Calculated properties

Task: estimate the PBE result for a (010)-oriented InAlN2 surface [Pmc2_1] (11.6 Å thick layer).
Answer: E_surf 1.45 J m⁻²